First-principles data

LAK on r2SCAN geometries predicts that an O atom (bonded to 2 In, 1 Ga and 1 Zn; 3.28 Å from the defect) at an O vacancy holding two H (charge +2; as one H on metal and a hydroxyl; the missing O was bonded to 2 Ga and 1 Zn; nearest metals Ga at 2.0 Å, Zn at 2.1 Å, Ga at 2.5 Å, Ga at 3.1 Å and In at 3.4 Å) in am-InGaZnO₄ (remark: such values missed their lab check; a learned potential made the glass) has a ¹⁷O QCC (C_Q) of -2.50 MHz.